DFT results

| Crystal | Symmetry | Case | Method | Remark | Result |
|---|---|---|---|---|---|
| HfSTe | P3m1 | two-dimensional (2D) nanosheet, 2 layers | PBE+D3(BJ) | doubtful | workfunction 4.64 eV |
| CSi<sub>3</sub> | P-4m2 | C<sub>i</sub>[0], 32-atom cell | PBEsol | - | maximum host-atom displacement 0.677 Å |
| (110)-oriented B1 barium selenide surface | - | 6.9 Å film | SCAN | doubtful: it includes the strain energy of another functional's geometry | surface energy σ 0.74 J m⁻² |
| (110)-oriented ordered Hf<sub>0.5</sub>Ti<sub>0.5</sub>GeSi surface | F222 | 6.5 Å film | PBEsol | - | workfunction 4.64 eV |
| D019 WCo<sub>3</sub> | - | - | PW91 | - | near-Fermi-level density of states (DOS, window half-width ≈ 0.2 eV) 0.708 states/eV per atom; spin polarization near E<sub>F</sub> -13.85 %; maximum site-projected spin moment 0.344 μB |
| SmSI-type hafnium nitride chloride | - | Vac<sub>Cl</sub>[0], 24-atom cell | LDA | doubtful | total magnetization of the cell 0.124 μB; maximum site-projected spin moment 0.028 μB |
| Sr<sub>2</sub>H<sub>2</sub>BrCl | P4mm | - | PBE | - | average electron effective mass 0.58 mₑ |
| Ti<sub>2</sub>NbN<sub>3</sub> | I4/mmm | Sn<sub>Nb</sub>, 1 in 5 | r2SCAN | - | near-Fermi-level density of states (DOS, window half-width ≈ 0.4 eV) 0.435 states/eV per atom |
| (010)-oriented ZrWGe<sub>2</sub>Si<sub>2</sub> surface | Amm2 | 4.8 Å film | PBE | - | theoretical bandgap energy 0.00 eV |
| Pt<sub>2</sub>AuAg | P2/m | - | PBE | - | near-Fermi-level density of states (DOS, window half-width ≈ 0.4 eV) 0.530 states/eV per atom |
| (111)-oriented Cu3Au-type VIr<sub>3</sub> surface | - | 4.4 Å film | rev-vdW-DF2 | - | workfunction 5.30 eV |
| CdI2-type germanium diiodide | - | two-dimensional (2D) nanosheet, 2 layers | rev-vdW-DF2 | - | VBM depth below vacuum 6.02 eV |
| ordered Ta<sub>0.5</sub>Nb<sub>0.5</sub>WS<sub>4</sub> | Pmm2 | - | r2SCAN | - | near-Fermi-level density of states (DOS, window half-width ≈ 0.4 eV) 0.387 states/eV per atom |
| (11-20)-oriented ordered Cd<sub>0.2</sub>Zn<sub>0.8</sub>S surface | R3m | 5.8 Å film | PBEsol | - | VBM depth below vacuum 6.12 eV |
| SnGe3Se4 | Pm | neutral Ge vacancy (site 1 of 3), 32-atom cell, from the pure elements | vdW-DF-C09 | doubtful: it includes the strain energy of another functional's geometry | energy of formation 1.67 eV |
| NiAs-type CrSb | P63/mmc | (10-10) surface, 3.5 Å film | r2SCAN | doubtful: it includes the strain energy of another functional's geometry | surface energy σ 0.94 J m⁻² |